compound; case; method; remark; result
the aqueous oxidation of the Si-Si bond of Si(SiH3)F2-SiH3 (a cluster model of silicon) by H2O2 with NH3; 3 further explicit waters, etchant at 1 mol/L, its parts already together, multistep oxidation; ωB97M-V/SMD//B3LYP-D4; this method missed its lab check; "Gibbs free energy of activation ΔG‡ at 25 °C for the greatest climb from the reactants or any previously reached minimum 33.6 kJ mol⁻¹; log10 of the reaction rate per bond in 1/s from the Eyring equation at 25 °C with the preassociated etchant complex at 1 M 6.9"
aqueous cleavage of the Si-C bond of Si(OH)3-CH=CH2 (a cluster model of a low-k film, as made or after a plasma) by HF2⁻; 3 further explicit waters, etchant at 1 mol/L, associative path; PBE0-D3(BJ)/SMD//B3LYP-D4; this method missed its lab check; "Gibbs free energy of activation ΔG‡ at 25 °C for the greatest climb from the reactants or any previously reached minimum 119.7 kJ mol⁻¹; base-10 logarithm of the per-bond Eyring rate in s⁻¹ at 25 °C and an etchant concentration of 1 mol L⁻¹ -8.2"
the aqueous cleavage of the Ge-O bond of Ge(OH)2F-OSiH3 (a cluster model of SiGe's oxide) by F⁻; 3 further explicit waters, etchant at 1 mol/L, associative path; r²SCAN-D4/SMD//B3LYP-D4; this method missed its lab check; "Gibbs free energy of activation ΔG‡ at 25 °C for the greatest climb from the reactants or any previously reached minimum 42.2 kJ mol⁻¹; base-10 logarithm of the per-bond Eyring rate in s⁻¹ at 25 °C and an etchant concentration of 1 mol L⁻¹ 5.4"
wet-etch reaction in which HF in water breaks the Si-Si bond of silicon modeled as a Si(OH)3-SiH3 cluster; 2 further explicit waters, etchant at 1 mol/L, associative path; r²SCAN-D4/SMD//B3LYP-D4; this method missed its lab check; "Gibbs free energy of activation ΔG‡ at 25 °C for the greatest climb from the reactants or any previously reached minimum 77.2 kJ mol⁻¹; base-10 logarithm of the per-bond Eyring rate in s⁻¹ at 25 °C and an etchant concentration of 1 mol L⁻¹ -0.7"
breaking of the W-O bond in a cluster model of WO3, WO2(OH)-OWO2OH, on reaction with HCl in the aqueous phase; 3 further explicit waters, etchant at 1 mol/L, its parts already together, a path on which the metal first binds the new group; LC-ωPBE-D3(BJ)/SMD//B3LYP-D4; "this method missed its lab check; rough, as its top isn't a saddle; the metal has fewer neighbors than in many solids, so may react far more easily than its film; the metal may hold too few waters; ωB97M-V's barriers on metals are below measured ones; forms with a further bridge, which can be much lower, were left out"; "Gibbs free energy of activation ΔG‡ at 25 °C for the greatest climb from the reactants or any previously reached minimum 54.0 kJ mol⁻¹; log10 of the reaction rate per bond in 1/s from the Eyring equation at 25 °C with the preassociated etchant complex at 1 M 3.3"
cleavage of the Ge–O bond by HCl in water for the Ge(OH)3-OSi(OH)3 cluster model of oxidized SiGe; 3 further explicit waters, etchant at 1 mol/L, its parts already together, an alternative to the lowest path found, associative path; ωB97M-V/SMD//B3LYP-D4; this method missed its lab check; Gibbs free energy of activation ΔG‡ at 25 °C for the greatest climb from the reactants or any previously reached minimum 27.9 kJ mol⁻¹
cleavage of the Si–N bond of the silicon nitride cluster model SiF3-N(SiH3)2 by H2SO4 in aqueous solution; 3 further explicit waters, etchant at 1 mol/L, its parts already together, an alternative to the lowest path found, associative path; PBE0-D3(BJ)/SMD//B3LYP-D4; "this method missed its lab check; rough, as a constrained structure stands in for a saddle; ωB97M-V's Si-N barriers are far below those from measured etch rates"; Gibbs free energy of activation ΔG‡ at 25 °C for the greatest climb from the reactants or any previously reached minimum 57.0 kJ mol⁻¹
aqueous-phase splitting by the OH⁻ ion of the Ga–N linkage in the [Ga(OH)3–NH2]⁻ cluster representing GaN at high pH; 3 further explicit waters, etchant at 1 mol/L, hydrolysis; LC-ωPBE-D3(BJ)/SMD//B3LYP-D4; "this method missed its lab check; continuum solvation is poor at so high a charge; the metal has fewer neighbors than in many solids, so may react far more easily than its film; the metal may hold too few waters; ωB97M-V's barriers on metals are below measured ones"; "Gibbs free energy of activation ΔG‡ at 25 °C for the greatest climb from the reactants or any previously reached minimum 23.3 kJ mol⁻¹; base-10 logarithm of the per-bond Eyring rate in s⁻¹ at 25 °C and an etchant concentration of 1 mol L⁻¹ 8.7"